First-principles data

With vdW-DF-C09, we obtain for PbSiAs2 in R3m a formation energy of 0.1 eV atom⁻¹. Calculations on NbTaK₂O₆ in P4/mmm with HSE06@PBE yield a calculated band-gap energy of 3.5 eV. In experiments on KTa0.5Nb0.5O3 (alloy), the band gap is 3.6 eV. With PET-OMat-S (machine-learned potential), we obtain for PtNi3Ge4 in Pm a formation energy of -0.3 eV atom⁻¹. With PBEsol, we obtain for Li2TaNbO6 in I4mm (+1.5% biaxial strain in the (001) plane) a ΔE vs. the undeformed cell of 5.020 meV/atom and an average of the two in-plane principal stresses (tension taken as positive) of 4.382 GPa. Calculations on CoPdOS in R3m ((11-20) in-plane biaxial strain of +2%) with PET-MAD-S 1.6 (machine-learned potential) yield a ΔE vs. the undeformed cell of 11.04 meV/atom and an average of the two in-plane principal stresses (tension taken as positive) of 6.808 GPa. With MACE-MPA-0 (machine-learned potential), we obtain for GeSi₇ in P-43m (remark: without LO-TO splitting) a highest-frequency Γ mode without LO–TO splitting of 411 cm^-1. Calculations on ZrVS₂Te₂ in P-6m2 with HSE06 yield a calculated band-gap energy of 0.0 eV. With PBEsol, we obtain for rock-salt HgTe in Fm-3m (started as rocksalt) a calculated density of 10.04 g cm⁻³, a mean nearest-neighbour distance of 3.005 Å, a lattice parameter a of 6.010 Å and a minimum distance from Hg to any other atom of 3.005 Å. Experiment gives HgTe (F-43m) a density of 8.2 g/cm³ (300 K). With revPBE, we obtain for anti-CdI2-type Ta₂C (remark: doubtful: the k-mesh, or the interpolation on it, may be too coarse) a density of states within about 0.2 eV of the Fermi energy of 0.241 states/eV per atom and a mean Fermi speed of 4.125 10⁵ m/s. With SevenNet-0 (machine-learned potential), we obtain for Ni₅Sc in P6/mmm ((10-10) in-plane biaxial strain of +2.4%) a ΔE vs. the undeformed cell of 12.69 meV/atom and an average of the two in-plane principal stresses (tension taken as positive) of 6.449 GPa. Calculations on BaAl2ZrO6 in R32 with PBE0@PBE yield a calculated direct band gap of 5.707 eV. Calculations on In₂NSb in P-4m2 with PBE+D3 yield a lowest optical-branch frequency at the BZ center (negative for an imaginary mode) of 15.65 cm^-1. Calculations on Hf₃ZrC₄ in R-3m with PBE yield a cell volume per atom of 13 Å3/atom. With PBE0@PBE, we obtain for Ga₃PAs₂ in P3m1 ((0001) in-plane biaxial strain of +0.5%) a calculated band-gap energy of 1.9 eV. With PBEsol, we obtain for AlGa₂PAs₂ in Pm ((001) in-plane biaxial strain of +1%) a lattice parameter a of 6.918 Å, a cell parameter along the b axis of 3.999 Å, a lattice parameter c of 9.643 Å, a calculated density of 4.322 g cm⁻³, a mean nearest-neighbour distance of 2.415 Å and a shortest Al–neighbor distance in the first coordination shell of 2.417 Å. With PBEsol, we obtain for MoCrN₂ in P6₃/mmc a lattice parameter a of 2.739 Å, a lattice parameter c of 10.86 Å, a calculated density of 8.282 g cm⁻³, a mean nearest-neighbour distance of 2.049 Å, a shortest N–neighbor distance in the first coordination shell of 2.012 Å and a maximum first-shell N–neighbour separation r_max of 2.160 Å.